First-principles data

Task: estimate the DFT (r2SCAN) result for La₂Ga₆Al [P-3m1, no. 164].
Answer: net magnetic moment 0.00 μB per atom

Task: estimate the r2SCAN+rVV10 result for Mg₂NiO₃ [Immm, no. 71].
Answer: net magnetic moment 0.00 μB per atom

Q: What does DFT (r2SCAN) give for PbRe₂O₆ [R-3m, no. 166] (remark: the magnetic order is undecided)?
A: The net magnetic moment is 0.00 μB per atom.

Q: What does DFT (r2SCAN) give for Ni4Ga3Ge [R3]?
A: The net magnetic moment is 0.00 μB per atom.

Task: estimate the HSEsol result for Ba₂S₃ [I4₁md, no. 109].
Answer: net magnetic moment 0.00 μB per atom

Q: What does DFT (r2SCAN) give for KOs₂O₆ [P-1, no. 2]?
A: The net magnetic moment is 0.00 μB per atom.

Q: What does DFT (r2SCAN) give for SrAu₂Zn₃ [P6/mmm, no. 191]?
A: The net magnetic moment is 0.00 μB per atom.

Q: What does DFT (r2SCAN) give for Sc₂Ge₂O₇ [P2₁/c, no. 14]?
A: The net magnetic moment is 0.00 μB per atom.

Task: estimate the DFT (r2SCAN) result for MnFe₂Co₃ [P4/mmm, no. 123].
Answer: net magnetic moment 2.33 μB per atom

Q: What does DFT (r2SCAN) give for ScFe₆Ga₆ [Immm, no. 71]?
A: The net magnetic moment is 1.00 μB per atom.

Task: estimate the DFT (r2SCAN) result for Er₂MgSi₂ [P4/mbm, no. 127] (remark: 4f moments left out).
Answer: net magnetic moment 0.00 μB per atom

Q: What does DFT (r2SCAN) give for MgO₂ [Pa-3, no. 205]?
A: The net magnetic moment is 0.00 μB per atom.